Computed values

r²SCAN+rVV10 on rev-vdW-DF2 geometries run on unmodified iridium (111), ordered monolayer of the carboxylic acid C7H6O2 (R-COOH → RCOO* + ½ H2, R = phenyl), 4.49 molecules per nm², 2 per cell (remark: not checked against measurements) finished: work function of the uncoated surface = 5.64 eV
r²SCAN+rVV10 on rev-vdW-DF2 geometries run on bare Al(111), ordered monolayer of the thiol C2H6S (R-SH → RS* + ½ H2, R = ethyl), 4.15 molecules per nm², 2 per cell (remark: not checked against measurements) finished: work function of the uncoated surface = 4.15 eV